Calculated properties

- ordered BeTe0.5Se0.5 (I-42d, no. 122): r²SCAN enthalpy of formation -0.67 eV per atom
- PrFeCo4 (P-6m2, no. 187): r²SCAN enthalpy of formation -0.01 eV per atom
- Sc2TiO5 (Cmcm): r²SCAN enthalpy of formation -3.66 eV per atom
- Ti2VO4 (C2221): r2SCAN+U enthalpy of formation -2.83 eV per atom
- V4C3 (Cmmm, no. 65): r²SCAN enthalpy of formation -0.58 eV per atom
- Ba3Ta4O12 (P-6m2, no. 187): r²SCAN enthalpy of formation -3.11 eV per atom
- TaFeGe (Pnma, no. 62): r²SCAN enthalpy of formation -0.28 eV per atom
- Ta2WRe (Fm-3m, no. 225): r²SCAN enthalpy of formation -0.32 eV per atom